Calculated properties

| crystal | system | theory | remark | Fermi-contact hyperfine coupling a for silicon-29 [MHz] | axial spin-dipolar term b of the ²⁹Si A-tensor (A∥ = a_iso + 2b) [MHz] |
|---|---|---|---|---|---|
| silicon | complex formed by a substitutional Zn atom and a substitutional Ga atom (ZnSi–GaSi), charge 0, spin 1/2, about Cs symmetry, nucleus: Si with 3 Si at 2.32 to 2.36 Å and 1 Zn at 2.39 Å, with the most spin, mean of 2 alike | HSE06 | probably depends on the cell's size; the isotropic part lacks core polarization | -41.5 | -19.5 |